We ran r2SCAN meta-GGA on Bi₂TeO₆ in Cmce and found that its median photon energy of the optical transitions is 7.382 eV. When Sc₂MnTeO₈ in Cmmm ((001)-layered antiferromagnetic order) is calculated with PBEsol+SOC (remark: doubtful: it includes the strain energy of another functional's geometry), the total energy relative to the ferromagnetically initialized calculation is -1.63 meV per Mn atom. When L12-ordered Au₃Cu (+2% (110) biaxial strain, out-of-plane dimension fixed) is calculated with r2SCAN meta-GGA (remark: doubtful), the density of states N(E) averaged over approximately E_F ± 0.2 eV is 0.324 states/eV per atom and the mean Fermi speed is 9.184 10⁵ m/s. We ran WC on ZrGe2 in P6222 (on the lattice of TiGe2) and found that its density of states N(E) averaged over approximately E_F ± 0.2 eV is 0.402 states/eV per atom. We ran r2SCAN-L on Ca2TiBiSe6 in R-3 (remark: doubtful: the average over energy may be far from the value at the Fermi level itself, and can even change the other way) and found that its density of states N(E) averaged over approximately E_F ± 0.2 eV is 0.652 states/eV per atom. When VNi2Se6 in C2/m (on the lattice of VNi2Te6) is calculated with HSE06 hybrid DFT (remark: doubtful: the cells may be in different spin or electronic states, so their differences needn't come from the stated change), the density of states N(E) averaged over approximately E_F ± 0.2 eV is 0.245 states/eV per atom and the spin polarization around the Fermi energy is 72.79 %. When Ge₇Sn in P4̄3m is calculated with r2SCAN meta-GGA, the E_f is 0.03 eV per atom. When MgSc2Pb2 in P4/mbm is calculated with SCAN, the density of states N(E) averaged over approximately E_F ± 0.2 eV is 0.469 states/eV per atom. We ran HSE06 hybrid DFT on SrCuInS₃ in Cmcm (under uniaxial strain of -0.5% in the [001] direction) and found that its calculated VBM–CBM gap is 1.61 eV. When Sc₇Pd₂Te₂ in Imm2 (fixed Sc₇Ni₂Te₂ cell) is calculated with optPBE-vdW, the density of states N(E) averaged over approximately E_F ± 0.4 eV is 0.966 states/eV per atom. We ran rVV10 on C₆H₁₀N₂O₄ in Ibam (under 4.5 GPa pressure) and found that its calculated E_g (direct) is 1.407 eV. We ran MACE-MPA-0 (machine-learned potential) on Sc5TiZn6 in Immm (remark: without LO-TO splitting) and found that its highest optical phonon frequency at Γ is 206 cm-1. We ran B3LYP on PbHg₂S₂Se in C2 and found that its calculated VBM–CBM gap is 2.23 eV. We ran HSEsol on V₂AlN in P6₃/mmc and found that its calculated VBM–CBM gap is 0.00 eV. We ran DFT-LDA on hexagonal gallium(II) sulfide (shear strain of +6.75% between the [112̄0] and [11̄00] directions) and found that its calculated VBM–CBM gap is 1.35 eV. As measured, unstrained GaS (P63/mmc) has a band gap of 2.5 eV. We ran r2SCAN meta-GGA on NaBe₄As₃ in P4/mmm (remark: doubtful: the cell is unstable against strain in DFT) and found that its elastic stiffness coefficient c11 is 157.5 GPa, its elastic stiffness coefficient c12 is 2.69 GPa, its elastic stiffness coefficient c13 is 16.09 GPa, its elastic stiffness coefficient c33 is 81.37 GPa and its elastic stiffness coefficient c44 is -8.35 GPa. We ran r2SCAN meta-GGA on Hf₅Ni₃ in P4/mmm (fixed Ti₅Ni₃ cell) and found that its mean distance to the closest neighbouring atom is 2.582 angstrom and its Hf-site bond distance averaged over the first neighbor shell is 2.811 angstrom. We ran DFT (PBEsol) on NaBaTiBiO₆ in F4̄3m (biaxial ε_∥ = +0.5%, (001) plane) (remark: doubtful) and found that its hole effective mass m_h* harmonically averaged over directions is 1.288 m0. When Cd₃Be₂Se₄Te in R3m is calculated with r2SCAN+rVV10, the atomic volume is 24.8 Å³/atom. We ran HSE06 hybrid DFT on monoclinic Cu2SiS3 in Cc and found that its average distance from the S site to its 4 nearest neighbors is 2.263 angstrom. We ran DFT (PBEsol) on W₃MoSi₈ in Cmmm (biaxial ε_∥ = +1.2%, (010) plane) and found that its density of states N(E) averaged over approximately E_F ± 0.4 eV is 0.129 states/eV per atom, its strain energy is 6.004 meV atom⁻¹ and its average in-plane normal stress (+ tensile, − compressive) is 6.000 GPa. When Hf₃Zr₃CoBi₂ in P6̄2m (biaxial ε_∥ = +0.5%, (0001) plane) is calculated with PBEsol+DMFT, the long-time d-shell moment in the paramagnet (maximum over sites) is 0.117 Bohr magnetons, the maximum instantaneous local moment of a d shell is 1.446 Bohr magnetons and the quasiparticle mass enhancement 1/Z is 1.052. We ran r2SCAN+D3(BJ) on SiH₄ (silane) in C2/c (under 2 GPa pressure) and found that its median photon energy of the optical transitions is 8.886 eV. When Au₂Pd₃NiIn₂ in Amm2 is calculated with DFT (PBEsol), the Debye temperature from elastic constants is 260.1 K.